Calculated properties

compound	space group	system	theory	remark	result
low-density amorphous structure of InGaZnO4 at 4.75 grams per cubic centimetre	-	O atom (bonded to 1 Ga and 2 Zn; to 1 In, 1 Ga and 2 Zn without the defect; 2.28 Å from the defect) at interstitial H (charge -1; as a hydroxyl; nearest metals Ga at 2.5 Å, Zn at 2.5 Å, Ga at 2.9 Å, Zn at 2.9 Å and Zn at 3.2 Å)	HSE06 on r2SCAN geometries	such values missed their lab check; a learned potential made the glass; metals trap two of the electrons, and in HSE06 such forms are almost never as stable as charge +1; includes a lasting rearrangement of the glass	¹⁷O quadrupole coupling constant (C_Q) 4.75 MHz
non-crystalline Si3N4 with 4.3 surface NH2 and 4.3 surface NH per square nanometer	-	reaction N-H* + MoO2Cl2 → N-MoO2Cl* + HCl at a full inhibitor layer of hexafluoroacetylacetone (enol) (bound by Hhfac + NH2* → C5HO2F6* + NH3; 1.7 per nm²), less one molecule per cell,, 1.16 nm² supercell, gas pressure 10 Pa	transition-state theory on HSE06-D3(BJ)//r2SCAN+rVV10	not checked against measurements; from a constrained structure, not a true saddle; its edge-sharing tetrahedra may be unusually reactive; one patch of a glass that a learned potential made; the slab has a lower form; with estimated vibrations	Arrhenius activation energy referenced to the adsorbed state at 400 °C 1.03 eV; lg(k/s⁻¹) for the reaction starting from the adsorbed state, 400 °C 5.5; log10 of the reaction probability per surface collision at 400 °C -2.6
hydroxyl-terminated wurtzite ZnO(0001) with bridging OH at a surface density of 5.6 nm⁻²	-	F atom (bonded to Zn of the surface; accepting 2 H bonds from O) of reacted HF (split into F (on Zn) and H (on O)), surface coverage 0.92 nm⁻²	r2SCAN on r2SCAN+rVV10 geometries	the slab has an unscreened polarization field; other products may be lower	atoms-in-molecules (AIM) charge on F in the ground state -0.79 e; QTAIM charge of F in the presence of the core hole, including the hole's charge -0.02 e; number of electrons gained by the adsorbate on core-hole formation from Bader analysis, which overestimates the charge transfer 0.23
WO2(CH3)Cl on the (110) surface of tungsten	-	-	RPBE//rev-vdW-DF2	the same calculation in rev-vdW-DF2 missed its lab check; some starts fell apart, so it may be short-lived	ΔE_form, energy zero set by solid W and CH4, HCl, H2O and H2 gases -2.02 eV
reorganized form of the bare monoclinic HfO2 (001) facet after HF adsorption to a coverage of 5.7 nm⁻²	-	1.05 nm² surface cell	r2SCAN+rVV10	a rebuilt layer, which a real surface needn't reach; from a provisional projection	⟨ICOHP⟩ of F–Hf bonds, added F bound to 2 Hf -3.79 eV; mean fluorine–hafnium bond order (ICOBI) for added fluorine bound to 2 Hf 0.38
non-crystalline In-Zn oxide of metal composition In:Zn = 1:2	-	O atom (bonded to 1 In and 3 Zn at 1.91 to 2.09 Å), quenched structure 1, no defects	HSE06 on r2SCAN geometries	such values missed their lab check; a learned potential made the glass	¹⁷O quadrupole coupling constant (C_Q) 1.82 MHz
reactant complex of the gas-phase abstraction Ir(EtCp)(chd) + CH3 → Ir(cyclo[C(CHCH3)CHCHCHCH])(chd) + CH4	-	doublet; chd: 1,3-cyclohexadiene	r2SCAN-D4//ωB97X-D3(BJ)	not checked against measurements	relative enthalpy at 298 K (vs. separated reactants) -4.0 kJ/mol
Ga2O3 (amorphous)	-	O atom (bonded to 3 Ga; 3.53 Å from the defect) at an O vacancy (charge +2; the missing O was bonded to 3 Ga; nearest metals Ga at 2.3 Å, Ga at 2.4 Å, Ga at 2.7 Å, Ga at 3.0 Å and Ga at 3.3 Å)	HSE06 on r2SCAN geometries	such values missed their lab check; a learned potential made the glass	¹⁷O quadrupole coupling constant (C_Q) 6.23 MHz
Ti single atom on pristine 1T-phase HfS2 monolayer, free-standing	-	-	r2SCAN+rVV10	this method missed its lab check; may not be converged	binding energy at the most stable site, relative to the free atom (positive = bound) 4.10 eV; energy at the penetration transition state, referenced to the free atom -0.79 eV; most favourable site energy per Ti atom relative to bulk Ti 0.78 eV; energy at the through-sheet saddle point with respect to bulk titanium 4.09 eV
OCH3-functionalized α-cristobalite SiO2(101) (4.9 groups nm⁻²)	-	reaction SiMe3(NMe2) → SiMe3* + NMe2* (opening one of the surface's Si-O bonds; SiMe3(NMe2) = (dimethylamino)trimethylsilane), 1.63 nm² supercell, gas pressure 10 Pa	transition-state theory on r2SCAN+rVV10	this method missed its lab check on sticking probabilities; a lower path may exist; a lower, reacted state exists; the product can fall back, so it assumes a further step that takes 1 s; with estimated vibrations	base-10 logarithm of the per-site net rate in s⁻¹ at 150 °C, assuming no competing reactions -40.5; base-10 logarithm of the per-site net rate in s⁻¹ at 250 °C, assuming no competing reactions -36.2; base-10 logarithm of the per-site net rate in s⁻¹ at 350 °C, assuming no competing reactions -33.2; base-10 logarithm of the per-site net rate in s⁻¹ at 450 °C, assuming no competing reactions -31.1
atomic H on the bare (110) face of rutile SnO2	-	coverage of 0.78 nm⁻²	r2SCAN+rVV10	a self-trapped state could be lower; the gap nearly closes, so it's sensitive to the cell and method	minimum H-O distance between adsorbate H and surface O 0.96 Å
gaseous CaO⁻	-	doublet, anion of: calcium monoxide	ωB97X-D3(BJ)	-	ZPE 0.044 eV; harmonic vibrational wavenumber 703 1/cm
electron-impact fragmentation of SiH(OH)3 gas into the cation Si(OH)3⁺ and the atomic anion H⁻	-	-	r2SCAN-D4//ωB97X-D3(BJ)	not checked against measurements	E_th (thermochemical, 0 K) 10.06 eV
diamond cubic Si	Fd-3m	Ga on Si's site next to interstitial Fe, charge 0, spin 3/2, about C3v symmetry, nucleus: Si with 4 Si at 2.35 to 2.39 Å and 1 Fe at 2.79 Å, 2.79 Å from the atom with the most spin, mean of 3 alike	HSE06	-	∫(ρ↑ − ρ↓) dV over the atom's Voronoi cell -0.021 electrons; integrated s spin density inside the atomic PAW sphere 0.001 electrons; PAW-sphere p spin population of the atom -0.011 electrons; d-orbital spin population in the atom's PAW sphere 0.002 electrons
a Si dangling bond (backed by two Si and one O) near the interface of Al2O3 on Si(001)	-	0.6 Å into the Si from interface 1, the upper (001) face of Si against Al2O3, total charge 0, reaction: Si• + H2O → Si-OH + H	HSE06	one path at one site in one model; the released atom ends up bonded, not free; an end point may not be fully relaxed; the path dips below its start; not checked against measurements	energy of the initial state with respect to the neutral dangling bond plus free H2O 0.03 eV
two-monolayer pseudomorphic Au film on Ru(0001)	-	-	r2SCAN+rVV10	the added element's arrangement is assumed	work function φ 5.34 eV